DFT results

With ωB97X-D3(BJ), we obtain for the gas-phase ligand exchange BCl3 + Al(C2H5)3 → BCl2CH2CH3 + Al(C2H5)2Cl a B-C distance (new bond in the first product) of 1.56 Å, a B-C Mayer bond order (new bond in the first product) of 1.15, a Hirshfeld charge on the B in the first product of 0.18 e, a Al-Cl distance (new bond in the second product) of 2.11 Å, a Al-Cl Mayer bond order (new bond in the second product) of 1.14 and a Hirshfeld charge on the Al in the second product of 0.56 e.
Calculations on gaseous Zr(NEtMe)4 (name: tetrakis(ethylmethylamido)zirconium (TEMAZ)) with ωB97M-V//ωB97X-D3(BJ) (remark: more diffuse functions might bind the anion more; the ion is at best metastable) yield a Zr 4d share of the extra electron's orbital in the relaxed anion of 81 %, a Zr 5s share of the extra electron's orbital in the relaxed anion of 7 % and a root-mean-square radius of the extra electron's orbital in the relaxed anion of 1.8 Å.
Calculations on MoF₅ on Si-terminated Mo₃Si(110) with RPBE//rev-vdW-DF2 (remark: the same calculation in rev-vdW-DF2 missed its lab check on binding energies; some starts fell apart, so it may be short-lived) yield a harmonic free energy of adsorption at 10 Pa (200 °C) of 0.05 eV, a harmonic free energy of adsorption at 10 Pa (300 °C) of 0.36 eV and a harmonic free energy of adsorption at 10 Pa (400 °C) of 0.66 eV.
Calculations on the reaction Ti(CH3)Cl3* + SiH3* → Ti(CH3)Cl2* + SiH3Cl* on Si-terminated C54-TiSi2(111) with harmonic transition-state theory on optB88-vdW//rev-vdW-DF2 (remark: the same calculation in rev-vdW-DF2 missed its lab check on barriers) yield a log10 of the forward rate constant in s⁻¹ (200 °C, per site at unit coverages) of 0.8, a log10 of the forward rate constant in s⁻¹ (300 °C, per site at unit coverages) of 2.9 and a log10 of the forward rate constant in s⁻¹ (400 °C, per site at unit coverages) of 4.4.
Calculations on the reaction [C2H5S]* + Hf(NMe2)4 → NMe2* + [C2H5S]Hf(NMe2)3 (Hf(NMe2)4 = tetrakis(dimethylamido)hafnium) at a full inhibitor layer of ethanethiol (bound by EtSH + OH* → C2H5S* + H2O; 3.3 per nm²), less one molecule per cell, on amorphous HfO2 with 6.7 OH per nm² (1.19 nm² cell) with r2SCAN+rVV10 (remark: not checked against measurements; in the adsorbed product the ligand only bridges to the surface; one patch of a glass that a learned potential made) yield a reaction energy (from the separated reactants to the adsorbed products) of -1.03 eV.
Calculations on a W interstitial (Wᵢ) in trigonal Te with DD-RSH-CAM (remark: an unsure finite-size correction; a lower state may be missing; spin-orbit coupling matters here, and is left out; less sure for a partly filled d or f shell; a charge may not be stable; this method missed its lab check) yield a transition level above valence band (+3/+1) of 0.03 eV and a transition level below conduction band (+3/+1) of 0.41 eV.
With r2SCAN+rVV10 with HSE06 band edges, we obtain for Sn on P's site in In4AsP3 (P-43m) (an ordered alloy) (remark: unreliable, as a larger cell changes the relaxation energy greatly; this method missed its lab check on levels) a relaxation energy (electron capture at charge 0) of 0.23 eV and a mean phonon energy (electron capture at charge 0) of 20 meV.
With PBEsol ΔSCF on HSE06 geometries, we obtain for an O atom (bonded to 1 Al at 1.86 Å and 2 Zr at 2.05 to 2.13 Å; 2.9 Å from the defect's centre; 1.6 Å into the amorphous ZrO2 from the interface) at an O vacancy (charge +1; spin moment 1 μB; 3.1 Å into the amorphous ZrO2 from the interface) in a stack of a-ZrO₂ on a-Al₂O₃ (remark: atoms' shifts narrowly missed their lab check; one small model of the interface; the mean of any spin-split line; includes a wider rearrangement of the stack) a core-level O 1s binding-energy shift (relative to the same atom without the defect) of 0.52 eV.
With PBEsol on r2SCAN+rVV10 geometries, we obtain for a substrate-free HfO₂ film 6 cation layers thick, cut parallel to the (101) plane of the tetragonal P42/nmc crystal (indexed on a 3.6 × 3.6 × 5.2 Å cell, bare, doped with 2 Al for Hf and 1 O vacancy per 45 Å² cell, dopants in the second cation layer) (remark: not checked against measurements; the doped film is only metastable) a solution energy (taking up corundum and giving off monoclinic HfO2) of 0.531 eV per Al and a change on doping in the vacuum-level step (face near the dopants minus far face) of -0.78 eV.
Calculations on polar orthorhombic (Pca21) Hf0.5Zr0.5O2 with Y on 6.25% of the cation sites and compensating vacancies on 1.56% of the O sites ((111) film at +1% biaxial strain, one quasi-random Hf15Zr15Y2O63 cell, single domain, axis 1 the long one and 3 along the polarization as counted from fluorite) with GGA-PBEsol (remark: not checked against measurements) yield an elastic constant C11 of 333 GPa, an elastic constant C22 of 365 GPa, an elastic constant C33 of 363 GPa, an elastic constant C23 of 120 GPa, an elastic constant C13 of 102 GPa and an elastic constant C12 of 130 GPa.
Calculations on Te diffusion along the Σ5 (210)[001] symmetric tilt grain boundary in fcc Ag with RPBE (remark: the same calculation in r2SCAN missed its lab check) yield a migration barrier of the pair of substitutional Te and a vacancy on Ag sites (along [1-20]) of 0.50 eV, a migration barrier of the Te interstitial or interstitialcy (along [001]) of 0.46 eV and a migration barrier of the Te interstitial or interstitialcy (along [1-20]) of 0.49 eV.
Calculations on the gas-phase dissociative electron attachment e⁻ + Rh(iPr-amd) → Rh⁻ + iPr-amd (iPr-amd: N,N'-diisopropylacetamidinato) with B2GP-PLYP-D3(BJ)//ωB97X-D3(BJ) (remark: not checked against measurements; a ground state's spin is unsure; an atom's spin-orbit lowering may be too small) yield a thermochemical threshold energy at 0 K of 2.18 eV.
Calculations on an In atom (bonded to 5 O; 3.56 Å from the defect) at an O vacancy holding one H (charge -1; as H on metal; the missing O was bonded to 2 In and 1 Zn; nearest metals In at 1.6 Å, In at 1.8 Å, Zn at 2.2 Å, Zn at 2.6 Å and In at 3.4 Å) in reduced-density amorphous InGaZnO₄ (ρ = 5.24 g cm⁻³) with r²SCAN (remark: such values missed their lab check, which had only other elements; a learned potential made the glass; metals trap two of the electrons, and in HSE06 such forms are almost never as stable as charge +1) yield a quadrupole coupling C_Q of ¹¹⁵In of -398 MHz and a field-gradient asymmetry η of 0.40.
Calculations on cyclo[C(CHC)CH(O)CHCCHCH]_ads → cyclo[C(CHC)CH(O)CHCCCH]_ads + H_ads at the ruthenium (10-11) surface with r2SCAN+rVV10//rev-vdW-DF2 (remark: not checked against measurements) yield a reaction energy (each species adsorbed separately) of -0.04 eV.
Calculations on the isolated neutral Fe–Ga diatomic system (lowest electronic state found, relative to the separate atoms) with scalar-relativistic MP2 (remark: not checked against measurements; less sure, as one determinant describes the pair poorly) yield an interaction energy (1.6 Å apart) of 6.761 eV.
With CCSD(T)//ωB97X-D3(BJ), we obtain for gas-phase dissociative attachment (e + WCl₂(NH₂) → NH₂ + WCl₂⁻) (remark: not checked against measurements; a ground state's spin is unsure) a thermochemical threshold energy at 0 K of 2.17 eV.